{"formula": "tetragonal AuAg3", "sg": "I4/mmm", "case": "-1% biaxial strain in the (001) plane", "xc": "r²SCAN", "remark": "without LO-TO splitting", "maximum zone-center phonon frequency (no LO-TO splitting) [cm⁻¹]": 159}
{"formula": "Cd3Zn3SeTe5", "sg": "P3m1", "xc": "HSE06", "calculated VBM–CBM gap [eV]": 1.18}
{"formula": "cubic NiLi7", "sg": "Fm-3m", "xc": "MS-B86bl", "formation energy from the elements [eV atom⁻¹]": 0.12}
{"formula": "rhombohedral Cs2RbNi3H9", "sg": "R-3m", "xc": "MACE-MPA-0 (machine-learned potential)", "atomic volume [A^3/atom]": 13.6}
{"formula": "BaPdCdGa", "sg": "R3m", "case": "+2% uniaxial strain along [0001]", "xc": "r²SCAN", "calculated VBM–CBM gap [eV]": 0.00}
{"formula": "rhombohedral RbSrCaO6I", "sg": "R3", "xc": "PBEsol0", "atomic volume [A^3/atom]": 15.7}
{"formula": "1T-vanadium ditelluride", "case": "-4.5% biaxial strain in the (0001) plane, other dimensions held", "xc": "rVV10", "total magnetic moment per atom [Bohr magnetons per atom]": 0.27}
{"formula": "tetragonal Ga2At3", "sg": "I4_1/amd", "xc": "MVS", "remark": "doubtful: the k-mesh, or the interpolation on it, may be too coarse", "electronic density of states near the Fermi level (within about 0.2 eV) [states/eV per atom]": 0.122}
{"formula": "tetragonal AlTlBi2", "sg": "I-42d", "xc": "r²SCAN", "remark": "without LO-TO splitting", "maximum zone-center phonon frequency (no LO-TO splitting) [cm⁻¹]": 275}
{"formula": "In2GaAlP4", "sg": "P3m1", "xc": "optB88-vdW", "calculated smallest valence-to-conduction band gap at the same k-point [eV]": 0.566}
{"formula": "Sr6N2BiSb", "sg": "Fm-3m", "xc": "HSE06", "calculated VBM–CBM gap [eV]": 0.91}
{"formula": "orthorhombic SrCdCu4O6", "sg": "Pmm2", "case": "+2.4% biaxial strain in the (001) plane", "xc": "MACE-MPA-0 (machine-learned potential)", "frequency of the lowest Γ-point optical mode (negative values denote imaginary frequencies) [cm⁻¹]": 48.73}
{"formula": "tetragonal WGeSi", "sg": "I4mm", "xc": "MACE-MPA-0 (machine-learned potential)", "formation energy from the elements [eV atom⁻¹]": -0.13}
{"formula": "tetragonal TlAlS2", "sg": "I-4m2", "case": "on the lattice of KAlS2", "xc": "rMGGAC", "calculated smallest valence-to-conduction band gap at the same k-point [eV]": 3.010}
{"formula": "tetragonal LuIn2Al", "sg": "P4/mmm", "xc": "PBEsol", "remark": "without LO-TO splitting", "maximum zone-center phonon frequency (no LO-TO splitting) [cm⁻¹]": 215}
{"formula": "wolframite indium tantalate", "case": "+1% uniaxial strain along [010]", "xc": "LDA", "calculated VBM–CBM gap [eV]": 3.55}